Calculated properties

With r2SCAN, we obtain for Nb2VS3 [R32] a theoretical bandgap energy of 0.0 eV. With mBJ, we obtain for 2-MnP4 [P-1] ((010) in-plane biaxial strain of +2%) a theoretical bandgap energy of 0.9 eV. Experiment gives unstrained MnP4 (monoclinic 8-layer (8L), C2/c) a band gap of 0.28 eV (single crystal, thermal gap, twice the resistivity activation energy, resistivity vs temperature). With r2SCAN, we obtain for HfNbMo2 [P4/mmm] a ρλ figure of merit for basal-plane transport of 5.772 10⁻¹⁶ Ω m² and a bulk resistivity × MFP, c direction of 6.089 10⁻¹⁶ Ω m². With r²SCANh, we obtain for La2Zn2AsSbO2 [P4mm] (+2.4% biaxial strain in the (001) plane, other dimensions held) a theoretical bandgap energy of 1.0 eV. Calculations on Ba4Tl3InSb4 [Cm] with PBEsol yield a formation enthalpy of -0.7 eV/atom. Calculations on double perovskite NaLa2TaO6 (strained +0.75% in shear between [010] and [100]) with r2SCAN yield an energy difference ΔE with respect to the unstrained lattice of 0.137 meV/atom and a τ_shear of 0.422 GPa. Calculations on Ti2Zn5Ir [I4/mmm] with PET-OMAD-S (machine-learned potential) yield a Debye temperature ΘD from the average sound velocity of 303.3 K. With r2SCAN, we obtain for ordered Mg0.5Hg0.5S [Cm] a formation enthalpy of -0.9 eV/atom.